Computed values

| Crystal | Symmetry | Functional | Remark | Highest optical phonon frequency at Γ [1/cm] |
|---|---|---|---|---|
| CaMo₂O₄ | No. 119 | r²SCAN | without LO-TO splitting | 659 |